First-principles data

formula; space group; case; method; remark; result
monoclinic ZrO2; -; yttrium substituting for zirconium paired with yttrium substituting for zirconium, charge -1, spin 1/2, about C1 symmetry, nucleus: O with 3 Zr at 2.06 to 2.17 Å, 2.69 Å from the atom with the most spin; PBEsol on HSE06 geometries; this charge is never the stable one; "isotropic ¹⁷O hyperfine coupling a -8.78 MHz; axial ¹⁷O hyperfine coupling b (A∥ = a + 2b) -17.2 MHz; quadrupole coupling eQVzz/h of ¹⁷O -1.83 MHz; net spin on the atom (in its Voronoi cell) 0.111 electrons"
HfZrO4; Pc; aluminum substituting for hafnium paired with aluminum substituting for hafnium, polar orthorhombic phase, Hf and Zr in alternate (001) planes, charge -1, spin 1/2, about C1 symmetry, nucleus: O with 1 Al at 1.86 Å and 1 Zr at 2.22 Å, with the most spin; r2SCAN on HSE06 geometries; "this charge is never the stable one; in a test radical the isotropic part was over 25% off the all-electron value"; "isotropic ¹⁷O hyperfine coupling a -88.3 MHz; axial ¹⁷O hyperfine coupling b (A∥ = a + 2b) -107 MHz"
α-Al2O3; R-3c; yttrium substituting for aluminum paired with zinc substituting for aluminum, charge 0, spin 1/2, about C1 symmetry, nucleus: O with 3 Al at 1.87 to 1.98 Å, with the most spin; r2SCAN on HSE06 geometries; in a test radical the isotropic part was over 25% off the all-electron value; "isotropic ¹⁷O hyperfine coupling a -81.4 MHz; axial ¹⁷O hyperfine coupling b (A∥ = a + 2b) -94.2 MHz"
monoclinic HfO2; P21/c; aluminum substituting for hafnium paired with tantalum substituting for hafnium, charge +1, spin 1/2, about C1 symmetry, nucleus: O with 3 Hf at 2.03 to 2.16 Å, 2.76 Å from the atom with the most spin; PBEsol on HSE06 geometries; a lower, rearranged state exists; "isotropic ¹⁷O hyperfine coupling a -6.13 MHz; axial ¹⁷O hyperfine coupling b (A∥ = a + 2b) -10.8 MHz; quadrupole coupling eQVzz/h of ¹⁷O 1.06 MHz; net spin on the atom (in its Voronoi cell) 0.068 electrons"
periclase (MgO); -; gallium substituting for magnesium paired with lithium substituting for magnesium, charge +1, spin 1/2, about Cs symmetry, nucleus: O with 6 Mg at 2.07 to 2.13 Å, 2.94 Å from the atom with the most spin, mean of 2 alike; PBEsol on HSE06 geometries; HSE06, which gave the structure, may spread the hole too far; "isotropic ¹⁷O hyperfine coupling a -0.69 MHz; axial ¹⁷O hyperfine coupling b (A∥ = a + 2b) -5.00 MHz; quadrupole coupling eQVzz/h of ¹⁷O -0.61 MHz; net spin on the atom (in its Voronoi cell) 0.031 electrons"